First-principles data

Compound & Symmetry & Case & Functional & Remark & Result \\
\hline
TaMoS$_{2}$Se$_{2}$ & #156 & V$_{\mathrm{Mo}}$ (q = 0) defect, 24-atom cell & PBE+D3(BJ) & - & D(E) averaged from about 0.4 eV below to about 0.4 eV above E$_{F}$ 0.655 states/eV per atom \\
Pd & Fm-3m & Au substituting for Pd, 1 in 27 & DFT (PBE) & doubtful & D(E) averaged from about 0.4 eV below to about 0.4 eV above E$_{F}$ 1.591 states/eV per atom \\
TaWS4 & P-6m2 & V substituting for Ta, under +1% of biaxial strain in the (0001) plane, 1 in 4 & PBE+D3(BJ) & - & D(E) averaged from about 0.4 eV below to about 0.4 eV above E$_{F}$ 0.306 states/eV per atom; near-E$_{F}$ spin polarization -8.57 %; total spin magnetic moment of the cell 1.663 μ_B; highest spin magnetic moment among all atomic sites 0.981 μ_B \\
PbSi$_{3}$C$_{3}$Sn & - & freestanding sheet & PW91 & doubtful & D(E) averaged from about 0.4 eV below to about 0.4 eV above E$_{F}$ 0.205 states/eV per atom \\